Simulation summary

## Nb3WSi2C6 (space group P3m1, trigonal), point defect Sn_Si (site 1 of 2), substitution level 1/6
DFT-r2SCAN results
substitution energy E_sub: 1.23 eV

## ordered Cd0.6Zn0.4S (space group Cm, monoclinic), point defect Ga_Cd (site 2 of 3), substitution level 1/9
DFT-HSE06 results
remark: doubtful: it includes the strain energy of another functional's geometry
substitution energy E_sub: 1.12 eV

## PtPdSi (space group Pm, monoclinic), point defect Ga_Pt (site 1 of 3), substitution level 1/12
DFT (LDA) results
remark: doubtful: it includes the strain energy of another functional's geometry
substitution energy E_sub: 1.93 eV

## Hf10VSnSb4 (space group C2, monoclinic), point defect W_Hf (6-fold site), substitution level 1/20
r2SCAN+SOC results
remark: doubtful: it includes the strain energy of another functional's geometry
substitution energy E_sub: 1.23 eV

## TiSnPt2S8 (space group P2/m), Rh substituting for Pt (site 1 of 2), 1 in 4
rVV10 results
substitution energy E_sub: 0.18 eV

## WMo2Se2Te4 (space group P-6m2, hexagonal), point defect Bi_Te (site 2 of 2), substitution level 1/16
PET-OMat-S (machine-learned potential) results
remark: doubtful: it includes the strain energy of another functional's geometry
substitution energy E_sub: 1.10 eV

## KZrSe2F (space group P21/m, monoclinic), point defect I_Se (5-fold site), substitution level 1/16
DFT (LDA) results
remark: doubtful: it includes the strain energy of another functional's geometry
substitution energy E_sub: -0.25 eV

## KC (space group I41/acd, tetragonal), point defect P_C, substitution level 1/16
r2SCAN+D4 results
substitution energy E_sub: 0.62 eV

## CsCl-type PdAl, point defect Mn_Pd, substitution level 1/16
r2SCAN-L results
remark: doubtful: it includes the strain energy of another functional's geometry
substitution energy E_sub: 1.27 eV

## SrNbIr2Al (space group I-4m2, tetragonal), point defect Zr_Nb, substitution level 1/5
DFT-r2SCAN results
substitution energy E_sub: -0.74 eV

## TiSnTaSe6 (space group P3m1, trigonal), point defect Al_Sn, substitution level 1/4
DFT (LDA) results
remark: doubtful: it includes the strain energy of another functional's geometry
substitution energy E_sub: -1.42 eV

## delafossite ScCuO2 (space group R-3m, rhombohedral), point defect Hf_Cu, substitution level 1/7
MS-PBEl results
remark: doubtful: it includes the strain energy of another functional's geometry
substitution energy E_sub: -0.50 eV

## CaY2Se4 (space group P2/m), P substituting for Se (5-fold site), 1 in 16
vdW-DF-cx results
remark: doubtful: it includes the strain energy of another functional's geometry
substitution energy E_sub: 2.64 eV

## Pd4CuIn (space group C2/m, monoclinic), point defect Zn_Pd (next to 2 Cu, 3 In and 7 Pd), substitution level 1/24
optB88-vdW results
remark: doubtful: it includes the strain energy of another functional's geometry
substitution energy E_sub: -0.47 eV

## Y4ZnGa3 (space group Pmm2, orthorhombic), point defect Si_Ga (site 3 of 3), substitution level 1/12
DFT-PBEsol results
substitution energy E_sub: -0.50 eV

## Ti2PdSi2 (space group C2/m, monoclinic), point defect Sn_Si (next to 3 Pd, 1 Si and 5 Ti), substitution level 1/12
PET-MAD-S 1.6 (machine-learned potential) results
substitution energy E_sub: 1.93 eV